Au7Pb (space group Fm-3m) by EAM (force field) → volume 18.5 Å³/atom